Crystal; Space group; System; Method; Remark; Result; expt.
LiAgB2Se4; I-4; on the lattice of LiAgB2S4; PBEsol; -; lowest optical phonon at the zone centre (negative if imaginary) 21.16 cm⁻¹; -
Ga4Sr3; Immm, No. 71; -; vdW-DF3-opt2; -; density of states within about 0.2 eV of the Fermi level 0.698 states/eV per atom; -
Pb2Co2ScCa; P-3m1, No. 164; -; HSE06; without LO-TO splitting; top optical phonon 236 cm-1; -
InAgAu4; C2/m, No. 12; uniaxial strain ∥ [001]: -0.8%; r²SCAN; -; "density of states within about 0.2 eV of the Fermi level 0.287 states/eV per atom; energy relative to the unstrained cell 0.200 meV/atom; uniaxial stress, positive in tension -0.565 GPa"; -
Co2AuLa; R3m, No. 160; -; PBEsol; -; energy of formation -0.14 eV/atom; -
AgCd; P4/nmm, No. 129; keeping the AuAg lattice; PBEsol; -; calculated band gap 0.00 eV; unstrained AgCd (Pm-3m): band gap 0 eV (metallic, no gap)
AlGa3P3Sb; Amm2, No. 38; -; MACE-MPA-0 (machine-learned potential); without LO-TO splitting; top optical phonon 385 cm-1; -
TaV2Mn; Immm; -; r²SCAN; without LO-TO splitting; top optical phonon 298 cm-1; -
Ca2SrP2; P-3m1, No. 164; -; SevenNet-l3i5 (machine-learned potential); -; energy of formation -1.13 eV/atom; -
Tl2VF6; Fm-3m; +0.8% uniaxial strain along [111]; PBEsol; -; net moment 0.11 μB/atom; -
Zn3CdTeSSe2; Amm2, No. 38; -; vdW-DF3-opt1; -; energy of mixing from CdZn3S2Se2 and CdZn3Te2Se2 in the Amm2 structure 52.88 meV/atom; -
ordered In0.75Ga0.25Se; R3m, No. 160; (0001) in-plane biaxial strain of +3%; rVV10; -; calculated band gap 0.00 eV; -
Mg4S2SeTe; C2/m, No. 12; -; PBEsol; -; volume 20.1 Å³/atom; -
IrNaCs2Cl6; Fm-3m, No. 225; -; PBEsol; -; volume 26.6 Å³/atom; -
Au3Ru; Cmmm, No. 65; -; PET-MAD-S 1.6 (machine-learned potential); -; energy of formation 0.34 eV/atom; -
CuIr2Hf; P4/mmm, No. 123; -; PBEsol; -; volume 14.6 Å³/atom; -
InCu3; Pm-3m, No. 221; -; SG4; -; "density of states within about 0.2 eV of the Fermi level 0.292 states/eV per atom; mean Fermi velocity 11.26 10⁵ m/s; Drude plasma energy (mean over directions) 8.805 eV; resistivity times mean free path, ρλ (mean over directions) 7.596 10⁻¹⁶ Ω m²"; -
BaSrSn2S4; P2/m; -; PBEsol; without LO-TO splitting; top optical phonon 240 cm-1; -
TaAlSr2O6; P4/mmm, No. 123; -; MS-PBEl; -; calculated smallest direct gap 1.832 eV; -
KCN; Pnma, No. 62; -; HSE06; -; "density 0.909 g/cm³; mean distance to the nearest neighbour 1.715 Å; lattice constant a 10.53 Å; lattice constant b 5.021 Å; lattice constant c 9.003 Å; mean distance from the K site to its 4 nearest neighbours 2.841 Å"; KCN (Fm-3m): density 1520 kg/m³ (289 K)
AlTe; R3m, No. 160; -; r2SCANh; -; calculated band gap 1.60 eV; -
Fe2MnRu6Nb3; Immm, No. 71; -; HSE06; -; energy of formation -0.44 eV/atom; -
AgAs2F12; P-1, No. 2; -; rVV10; -; energy of formation -1.91 eV/atom; -
monteponite (CdO); -; -; HSE06; -; calculated smallest direct gap 2.264 eV; smallest direct gap 2.35 eV (295 K)